HSE06 on r2SCAN geometries predicts that an In atom (bonded to 6 O; 2.45 Å from the defect) at interstitial H (charge -1; as a hydroxyl; nearest metals In at 2.5 Å, In at 2.5 Å, In at 2.7 Å, Zn at 2.8 Å and Zn at 2.8 Å) in amorphous InGaZnO4 quenched at 3 K/ps (remark: such values missed their lab check, which had only other elements; a learned potential made the glass; it may ionize in a larger cell; metals trap two of the electrons, and in HSE06 such forms are almost never as stable as charge +1; includes a lasting rearrangement of the glass; the sign means little, as η is near 1) has a ¹¹⁵In quadrupolar coupling constant C_Q of 193 MHz.